First-principles data

hydroxylated (101) surface of α-cristobalite SiO$_2$, 4.9 OH nm⁻², all single silanols, reaction O-Hf(NEtMe)3* + iPrOH → O-Hf(NEtMe)2(OiPr)* + HNEtMe (co-reactant's ligand exchange; following O-H* + Hf(NEtMe)4 → O-Hf(NEtMe)3* + HNEtMe; the grafted Hf is bonded to one O and one OH of the surface), periodic surface cell, 1.63 nm²
functional: transition-state theory on r2SCAN+rVV10
remark: this method missed its lab check on barriers; the products lie above the transition state
log10(k/s⁻¹) from the adsorbed state at 100 °C: 10.1
log10(k/s⁻¹) from the adsorbed state at 200 °C: 10.7
log10(k/s⁻¹) from the adsorbed state at 300 °C: 11.1
log10(k/s⁻¹) from the adsorbed state at 400 °C: 11.3